Simulation summary

formula	space group	case	functional	remark	result
sinoite (disilicon dinitride oxide)	-	(O_N–v_N) defect complex, defect charge +1, electron spin 1/2, point symmetry ~C1	DD-PBE0 on HSE06 geometries	this charge is never the stable one	total spin population on the N atoms 0.16 electrons; total spin population on the O atoms 0.14 electrons; total spin population on the Si atoms 0.71 electrons
β-trisilicon tetranitride	-	O_N defect, S = 1/2 center of charge -2 and roughly C1 symmetry, on the N site coordinated by 3 Si at 1.74 Å on average	r²SCAN on HSE06 geometries	this charge is never the stable one	total spin population on the N atoms 0.27 electrons; total spin population on the O atoms 0.05 electrons; total spin population on the Si atoms 0.68 electrons
c-elemental silicon	-	(N_Si–Sn_Si) defect complex, charge state 0, total spin 1/2, approximate point group C3v	r²SCAN on HSE06 geometries	-	total spin population on the N atoms 0.12 electrons; total spin population on the Si atoms 0.54 electrons; total spin population on the Sn atoms 0.34 electrons
wurtzite zinc monoxide	-	(N_O–v_Zn) defect complex, defect charge 0, electron spin 1/2, point symmetry ~C1	r²SCAN on HSE06 geometries	this charge is never the stable one	total spin population on the N atoms 0.70 electrons; total spin population on the O atoms 0.27 electrons; total spin population on the Zn atoms 0.04 electrons
rutile tin(IV) oxide	P42/mnm, no. 136	N_O defect, defect charge +2, electron spin 1/2, point symmetry ~C1	r²SCAN on HSE06 geometries	this charge is never the stable one	total spin population on the N atoms 0.78 electrons; total spin population on the O atoms 0.21 electrons; total spin population on the Sn atoms 0.01 electrons
cubic yttrium(III) oxide	-	N_O defect, q = +3, S = 1, approximate C1 symmetry	r²SCAN on HSE06 geometries	this charge is never the stable one	total spin population on the N atoms 1.27 electrons; total spin population on the O atoms 0.68 electrons; total spin population on the Y atoms 0.06 electrons